formula	symmetry	case	method	remark	result
Hf$_{3}$Mo$_{9}$N$_{16}$	P2/m, No. 10	-	r²SCAN	the magnetic order is undecided	largest atomic moment 0.52 μB; magnetisation 0.04 T; size of the spin polarisation at Fermi level 77 %
Ag2Te2S	C2/m	-	r²SCAN+rVV10	-	shear modulus 8 GPa; Young's modulus 22 GPa
K$_{9}$Al$_{3}$H$_{4}$F$_{14}$	P2$_{1}$/c, No. 14	-	r²SCAN	-	volume 15 Å³/atom
Ca$_{3}$Cu$_{2}$Al$_{2}$O$_{5}$S$_{2}$	I4/mmm, No. 139	-	HSE	-	calculated least direct gap 3.18 eV
Fe$_{3}$Co$_{2}$As$_{4}$	P4$_{2}$/m, No. 84	-	r²SCAN	-	volume 15 Å³/atom
PbSn$_{3}$O$_{8}$(0001) surface	P$\bar{3}$m1, No. 164	-	band alignment in G0W0 (on r²SCAN's bands)	-	ionisation energy by G0W0 at the most stable face 9.54 eV; electron affinity by G0W0 6.39 eV
TaNbS4	Pm	-	HSE	-	calculated least direct gap 0.65 eV
Zn$_{8}$FeGa$_{3}$O$_{9}$N$_{3}$	P1, No. 1	-	r²SCAN	-	volume 12 Å³/atom
Fe2TiAl	Fm-3m	compare: mixture	DFT-LDA	-	volume in LDA 11.56 Å³ per atom; formation energy in LDA -0.485 eV per atom; largest moment on an atom in LDA 0.50 μB
D03 Ta$_{3}$W(210) surface	-	-	r²SCAN	-	work function 4.1 eV
Rb$_{8}$Hg$_{2}$In$_{5}$VTe$_{16}$	P$\bar{4}$2m, No. 111	-	r²SCAN+rVV10	-	volume 36 Å³/atom
Cs2MgAuAs	Cmcm	-	r²SCAN	-	volume 34 Å³/atom
Ba$_{3}$Pt$_{7}$Ag$_{8}$(20$\bar{2}$1) surface	P$\bar{6}$2m, No. 189	-	r²SCAN	-	surface energy 1.2 J/m2
Sc$_{2}$Ni	Fd$\bar{3}$m, No. 227	compare: structure	RPBE	-	volume in RPBE 19.17 Å³ per atom; formation energy in RPBE -0.346 eV per atom
CsOs16Si14Sb2	I4/mmm	-	r²SCAN	-	elongation of the equilibrium shape 1; flatness of the equilibrium shape 6.34; share of the equilibrium shape on its main form of face 76 %; mean surface energy of the equilibrium shape 0.61 J/m²; formation energy of a 5 nm particle -0.174 eV per atom; sphericity of the equilibrium shape 0.55
FrAc2SbTe2	P63/mmc	-	r²SCAN+D4	-	formation energy -1.6 eV/atom